Simulation summary

## ReWS2Se2 in Pm, no. 6
PBE+D3(BJ) results
density of states within about 0.4 eV of the Fermi energy: 0.383 states/eV per atom
ΔH_mix relative to WSSe (R3m) and ReSSe (R3m): -1.486 meV atom⁻¹

## Cd5ZnP2As2 in Cmmm
PBE results
density of states within about 0.4 eV of the Fermi energy: 0.079 states/eV per atom

## LaFeO3 in R-3c, no. 167, Cd replacing La (Cd_La), 25% Cd substitution
PBE results
density of states within about 0.4 eV of the Fermi energy: 0.449 states/eV per atom
degree of spin polarisation around EF: -54.69 %
cell spin magnetic moment: 12.85 μ_B
maximum local spin moment: 2.873 μ_B

## HfTiSi2 in Pmn21, no. 31, As replacing Si (As_Si) (next to 3 Hf, 2 Si and 4 Ti), sublattice concentration 1/16
r2SCAN+SOC results
density of states within about 0.4 eV of the Fermi energy: 0.323 states/eV per atom

## CaPd3O4 in Pm-3n, F substituting for O, 1 in 16
PBE results
density of states within about 0.4 eV of the Fermi energy: 0.216 states/eV per atom

## Mo2SeTe3 in Pm, no. 6, Bi replacing Te (Bi_Te) (site 3 of 6), 8.33% Bi substitution
LDA results
density of states within about 0.4 eV of the Fermi energy: 0.373 states/eV per atom

## L12 Fe3Pd in Pm-3m, no. 221, neutral Pd vacancy (V_Pd), 32-atom supercell
PBE results
density of states within about 0.4 eV of the Fermi energy: 1.144 states/eV per atom
degree of spin polarisation around EF: -64.92 %
cell spin magnetic moment: 67.43 μ_B
maximum local spin moment: 2.750 μ_B

## Ba2TaSnO6 in P4/mmm, no. 123, H replacing O (H_O) (next to 2 Ta), 16.7% H substitution
PBE results
density of states within about 0.4 eV of the Fermi energy: 0.206 states/eV per atom

## Ta2NbRu9 in Cmmm, no. 65, Pt replacing Ru (Pt_Ru) (site 2 of 4), 11.1% Pt substitution
PBEsol results
density of states within about 0.4 eV of the Fermi energy: 0.956 states/eV per atom

## Ni23B6 in Fm-3m, neutral Ni vacancy (next to 4 Ni), 29-atom cell
PBE results
remark: doubtful
density of states within about 0.4 eV of the Fermi energy: 1.041 states/eV per atom
degree of spin polarisation around EF: -9.86 %
cell spin magnetic moment: 1.258 μ_B

## HfTiTe4 in P-3m1, no. 164
PBE+D3(BJ) results
density of states within about 0.4 eV of the Fermi energy: 0.393 states/eV per atom

## GeSb2Te4 in R-3m, no. 166, neutral Te vacancy (V_Te) (next to 3 Sb and 3 Te), 28-atom supercell
PBEsol results
density of states within about 0.4 eV of the Fermi energy: 0.519 states/eV per atom

## SnSi5 in P-3m1
LDA results
density of states within about 0.4 eV of the Fermi energy: 0.085 states/eV per atom

## AlB2 in P6/mmm, no. 191, Hg replacing Al (Hg_Al), sublattice concentration 1/8
PBE results
density of states within about 0.4 eV of the Fermi energy: 0.150 states/eV per atom

## TaWC2 in Pmm2, no. 25, neutral antisite W on the Ta sublattice (W_Ta), 32-atom supercell
r2SCAN results
density of states within about 0.4 eV of the Fermi energy: 0.523 states/eV per atom

## ZrTiN2 in P3m1, no. 156
LAK results
density of states within about 0.4 eV of the Fermi energy: 0.279 states/eV per atom